Simulation summary

Within LAK on r2SCAN geometries, an O atom (bonded to 1 Ga and 2 Zn; 3.53 Å from the defect) at an O vacancy holding one H (charge -1; as H on metal; the missing O was bonded to 1 In, 1 Ga and 2 Zn; nearest metals Ga at 1.9 Å, In at 2.2 Å, Zn at 2.2 Å, Zn at 2.7 Å and Zn at 3.6 Å) in amorphous InGaZnO4 (cooled at 270 K/ps) (remark: such values missed their lab check; a learned potential made the glass; it may ionize in a larger cell; metals trap two of the electrons, and in HSE06 such forms are almost never as stable as charge +1) is found to have a ¹⁷O quadrupolar coupling constant C_Q of 4.61 MHz.